Simulation summary

first transition state in the aqueous cleavage of the Ge-F bond of Ge(OH)3-F by HF2⁻, 3 further explicit waters, etchant at 1 mol/L, associative path; at this point: Ge-F forms and H transfer / B3LYP-D4/C-PCM / Ge–F(leaving group) distance: 1.778 Å / imaginary frequency (absolute value): 45 1/cm / d(Ge–F) of the forming bond: 2.614 Å / ∠(forming bond, bond to LG): 171 °